Compound; Space group; System; Theory; Result
orthorhombic Ag5AuZn6; Cmmm, no. 65; gold-197 Mössbauer spectra; r2SCAN; quadrupole splitting ΔEQ of Au 0.28 mm/s
orthorhombic Ca2Co3Ir2B4; Fmmm, no. 69; iridium-193 Mössbauer spectra; r2SCAN; "quadrupole splitting ΔEQ of Ir 3.62 mm/s; EFG tensor eigenvalue Vzz for Ir 23.4 ×10²¹ V/m²; asymmetry parameter of the electric field gradient at Ir 0.17"
monoclinic LiLu2IrO6; P21/c, no. 14; iridium-193 Mössbauer spectra; r2SCAN; "quadrupole splitting ΔEQ of Ir 3.92 mm/s; EFG tensor eigenvalue Vzz for Ir 25.1 ×10²¹ V/m²; asymmetry parameter of the electric field gradient at Ir 0.28"
tetragonal LiAuO2; I4122, no. 98; gold-197 Mössbauer spectra; r2SCAN; "quadrupole splitting ΔEQ of Au 2.78 mm/s; EFG tensor eigenvalue Vzz for Au 25.5 ×10²¹ V/m²; asymmetry parameter of the electric field gradient at Au 0.40"
Sc5AuSb2; Pbam; 197Au Mössbauer spectrum; r2SCAN; "quadrupole splitting ΔEQ of Au 1.72 mm/s; EFG tensor eigenvalue Vzz for Au 15.9 ×10²¹ V/m²; asymmetry parameter of the electric field gradient at Au 0.37"
La2Ir2Si; C2/c; 193Ir Mössbauer spectrum; r2SCAN; "quadrupole splitting ΔEQ of Ir 6.98 mm/s; EFG tensor eigenvalue Vzz for Ir 44.1 ×10²¹ V/m²; asymmetry parameter of the electric field gradient at Ir 0.41"
trigonal SrAgAu2Al2; P-3m1, no. 164; gold-197 Mössbauer spectra; r2SCAN; "quadrupole splitting ΔEQ of Au 0.58 mm/s; EFG tensor eigenvalue Vzz for Au 5.42 ×10²¹ V/m²; asymmetry parameter of the electric field gradient at Au 0.00"
tetragonal La2Rh3IrGa4; P-4m2, no. 115; iridium-193 Mössbauer spectra; r2SCAN; "quadrupole splitting ΔEQ of Ir 4.04 mm/s; EFG tensor eigenvalue Vzz for Ir 26.2 ×10²¹ V/m²; asymmetry parameter of the electric field gradient at Ir 0.00"
CoNi2Ir; Pmm2; 193Ir Mössbauer spectrum; r2SCAN; "quadrupole splitting ΔEQ of Ir -1.33 mm/s; EFG tensor eigenvalue Vzz for Ir -8.42 ×10²¹ V/m²; asymmetry parameter of the electric field gradient at Ir 0.40"
tetragonal Rh2IrGa3; P4/mmm, no. 123; iridium-193 Mössbauer spectra; r2SCAN; "quadrupole splitting ΔEQ of Ir -0.15 mm/s; EFG tensor eigenvalue Vzz for Ir -0.99 ×10²¹ V/m²; asymmetry parameter of the electric field gradient at Ir 0.00"
SrAuAl4; Cmcm; 197Au Mössbauer spectrum; r2SCAN; "quadrupole splitting ΔEQ of Au -0.42 mm/s; EFG tensor eigenvalue Vzz for Au -3.74 ×10²¹ V/m²; asymmetry parameter of the electric field gradient at Au 0.63"
monoclinic Rb2AuF6; C2/m, no. 12; gold-197 Mössbauer spectra; r2SCAN; "quadrupole splitting ΔEQ of Au -2.74 mm/s; EFG tensor eigenvalue Vzz for Au -25.8 ×10²¹ V/m²; asymmetry parameter of the electric field gradient at Au 0.08"
orthorhombic YZrIr; Pnma, no. 62; iridium-193 Mössbauer spectra; r2SCAN; "quadrupole splitting ΔEQ of Ir 4.25 mm/s; EFG tensor eigenvalue Vzz for Ir 26.7 ×10²¹ V/m²; asymmetry parameter of the electric field gradient at Ir 0.45"
Ag3AuZn6; P21/m; 197Au Mössbauer spectrum; r2SCAN; quadrupole splitting ΔEQ of Au -0.18 mm/s
tetragonal La2Au; I4/mcm, no. 140; gold-197 Mössbauer spectra; r2SCAN; "quadrupole splitting ΔEQ of Au 0.79 mm/s; EFG tensor eigenvalue Vzz for Au 7.45 ×10²¹ V/m²; asymmetry parameter of the electric field gradient at Au 0.00"
Cs2IrI2Br4; I4/mmm; 193Ir Mössbauer spectrum; r²SCAN+rVV10; "quadrupole splitting ΔEQ of Ir 2.14 mm/s; EFG tensor eigenvalue Vzz for Ir 13.9 ×10²¹ V/m²; asymmetry parameter of the electric field gradient at Ir 0.00"
V2Ni5Ir2; P-1; 193Ir Mössbauer spectrum; r2SCAN; "quadrupole splitting ΔEQ of Ir 1.38 mm/s; EFG tensor eigenvalue Vzz for Ir 7.78 ×10²¹ V/m²; asymmetry parameter of the electric field gradient at Ir 0.99"
Cr2IrC; R3m; 193Ir Mössbauer spectrum; r2SCAN; "quadrupole splitting ΔEQ of Ir -1.32 mm/s; EFG tensor eigenvalue Vzz for Ir -8.56 ×10²¹ V/m²; asymmetry parameter of the electric field gradient at Ir 0.01"
tetragonal PdCu6Au; P4/mmm, no. 123; gold-197 Mössbauer spectra; r2SCAN; "quadrupole splitting ΔEQ of Au -0.18 mm/s; EFG tensor eigenvalue Vzz for Au -1.67 ×10²¹ V/m²; asymmetry parameter of the electric field gradient at Au 0.00"
orthorhombic FeNi4Ir; Cmmm, no. 65; iridium-193 Mössbauer spectra; r2SCAN; "quadrupole splitting ΔEQ of Ir -0.50 mm/s; EFG tensor eigenvalue Vzz for Ir -2.91 ×10²¹ V/m²; asymmetry parameter of the electric field gradient at Ir 0.87"
monoclinic CaIrZnSn; C2/m, no. 12; iridium-193 Mössbauer spectra; r2SCAN; "quadrupole splitting ΔEQ of Ir 1.26 mm/s; EFG tensor eigenvalue Vzz for Ir 7.59 ×10²¹ V/m²; asymmetry parameter of the electric field gradient at Ir 0.69"
hexagonal Hf2IrAl3; P63/mmc, no. 194; iridium-193 Mössbauer spectra; r2SCAN; "quadrupole splitting ΔEQ of Ir 1.13 mm/s; EFG tensor eigenvalue Vzz for Ir 7.32 ×10²¹ V/m²; asymmetry parameter of the electric field gradient at Ir 0.00"
monoclinic Ba4IrAuBr2; P2/m, no. 10; iridium-193 Mössbauer spectra; r²SCAN+rVV10; "quadrupole splitting ΔEQ of Ir -0.96 mm/s; EFG tensor eigenvalue Vzz for Ir -6.04 ×10²¹ V/m²; asymmetry parameter of the electric field gradient at Ir 0.41"
hexagonal La2Au3As3; P63/mcm, no. 193; gold-197 Mössbauer spectra; r²SCAN+rVV10; "quadrupole splitting ΔEQ of Au 4.81 mm/s; EFG tensor eigenvalue Vzz for Au 44.9 ×10²¹ V/m²; asymmetry parameter of the electric field gradient at Au 0.25"